## monoclinic zirconium oxide, Zr-site Mn, charge -1, spin 2, about C1 symmetry, nucleus: Zr with 7 O at 2.06 to 2.31 Å, 3.3 Å from the atom with the most spin
hybrid DFT (HSE06) results
remark: hardly checked against measurements for such a metal; the isotropic part lacks core polarization
⁹¹Zr dipolar hyperfine term T (A∥ = a_iso + 2T): -0.32 MHz